DFT results

[DFT (r2SCAN)] Ba4Zn3Ge (space group Pmm2): nearest-neighbour Zn–Zn distance = 2.58 Å, NN Zn–Ge separation = 2.73 Å, NN Ba–Zn separation = 3.42 Å, NN Ba–Ge separation = 3.47 Å
[r2SCAN+rVV10] Na2ZrTe2Se (space group C2/m): NN Zr–Se separation = 2.70 Å, NN Zr–Te separation = 2.91 Å, NN Na–Se separation = 3.01 Å
[DFT (r2SCAN)] LaGaSn (space group Cc): NN Ga–Sn separation = 2.66 Å, NN La–Ga separation = 3.11 Å
[DFT (r2SCAN)] Sc5Ru2 (space group C2/c): NN Sc–Ru separation = 2.56 Å
[DFT (r2SCAN)] La2Mo2C3 (space group P21/c): NN Mo–C separation = 1.96 Å, NN La–C separation = 2.65 Å
[DFT (r2SCAN)] La2Ru3B5 (space group C2): nearest-neighbour B–B distance = 1.69 Å, NN Ru–B separation = 1.96 Å, NN La–B separation = 2.71 Å
[r2SCAN+rVV10] Ba10Bi4O3 (space group I4/mmm): NN Ba–O separation = 2.69 Å, NN Ba–Bi separation = 3.54 Å
[DFT (r2SCAN)] Ti4Ru3Zn (space group Pmmm): NN Ti–Ru separation = 2.64 Å, NN Ti–Zn separation = 2.67 Å